Q: What does r2SCAN+rVV10 give for C8H6BrIN2O3 in P-1, No. 2?
A: The E_f is -0.12 eV per atom.

Task: estimate the r2SCAN+rVV10 result for C16H11N3 in P-1, No. 2.
Answer: E_f 0.08 eV per atom

Task: estimate the r²SCAN result for K4ZrO4 in P-1, No. 2.
Answer: E_f -2.25 eV per atom

Q: What does r2SCAN+U+rVV10 give for RbCo2ScCl8 in C2/m, No. 12?
A: The E_f is -1.66 eV per atom.

Task: estimate the r2SCAN+rVV10 result for Ba2P3 in P2_1/c, No. 14.
Answer: E_f -1.10 eV per atom

Task: estimate the r²SCAN result for Rh2Pt3Sn in Fddd, No. 70.
Answer: E_f -0.20 eV per atom

Task: estimate the r²SCAN result for Ba2Ag2Au in C2/m, No. 12.
Answer: E_f -0.46 eV per atom

Q: What does r2SCAN+U give for NaPu2Cl8 in P-1, No. 2?
A: The E_f is -2.18 eV per atom.

Task: estimate the r²SCAN result for WRu3 in I4/mmm, No. 139.
Answer: E_f 0.03 eV per atom

Q: What does r²SCAN give for Ta3MnFe8 in R3m, No. 160?
A: The E_f is -0.10 eV per atom.

Task: estimate the r²SCAN result for ordered Hf0.75Zr0.25Al2 in R3m, No. 160.
Answer: E_f -0.53 eV per atom

Q: What does r²SCAN give for SrAg2SiSe2S2 in C2?
A: The E_f is -0.94 eV per atom.